{"formula": "corundum (Al2O3)", "case": "nearest-neighbor C_Al–La_Al pair, charge -2, spin 1/2, about C1 symmetry, nucleus: O with 1 C at 1.41 Å, 2 Al at 1.87 to 1.91 Å and 1 La at 2.19 Å, 1.41 Å from the atom with the most spin", "xc": "PBEsol on HSE06 geometries", "isotropic ¹⁷O hyperfine coupling a [MHz]": -4.62, "axial ¹⁷O hyperfine coupling b (A∥ = a + 2b) [MHz]": -9.59, "quadrupole coupling eQVzz/h of ¹⁷O [MHz]": -6.93, "net spin on the atom (in its Voronoi cell) [electrons]": 0.060}
{"formula": "monoclinic ZrO2", "sg": "#14", "case": "nearest-neighbor Sc_Zr–Sc_Zr pair, charge -1, spin 1/2, about C1 symmetry, nucleus: O with 2 Sc at 2.15 to 2.19 Å and 1 Zr at 2.24 Å, with the most spin", "xc": "DD-PBE0 on HSE06 geometries", "remark": "this charge is never the stable one", "isotropic ¹⁷O hyperfine coupling a [MHz]": -39.5, "axial ¹⁷O hyperfine coupling b (A∥ = a + 2b) [MHz]": -124, "quadrupole coupling eQVzz/h of ¹⁷O [MHz]": -15.0, "net spin on the atom (in its Voronoi cell) [electrons]": 0.854}